DFT results

Neutral In_i in Hf4InTe8 (space group R-3m) (cell size N_atoms = 26) was studied in optB88-vdW, where its near-Fermi-level density of states (DOS, window half-width ≈ 0.4 eV) equals 0.414 states/eV per atom.
Within r2SCAN, neutral V_Cu (next to 2 Cu and 6 Sn) in AuCu6Sn5 (space group Pm) (cell size N_atoms = 24) is found to have a mean radial displacement of the defect's first coordination shell (positive outward) of -0.035 Å and a maximum change in position of a host atom of 0.194 Å.
Within r2SCAN, Ta3W3Al2 (space group R32) is found to have a formation energy of -0.14 eV atom⁻¹.
CsUAuTe3 (space group Cmcm) was studied in LDA, where its near-Fermi-level density of states (DOS, window half-width ≈ 0.4 eV) equals 1.190 states/eV per atom, its spin polarisation in the vicinity of the Fermi level equals 98.69 % and its maximum atom-resolved spin moment equals 2.021 μB.